First-principles data

Calculations on Pu2RuAg (No. 123) with r2SCAN yield an absolute value of the spin moment μ_S at the Pu site (SOC included) of 4.75 μ_B, an absolute value of the spin moment μ_S at the Ru site (SOC included) of 0.60 μ_B and a total spin moment M_spin with spin–orbit coupling (SOC) of 10.35 μB per formula unit.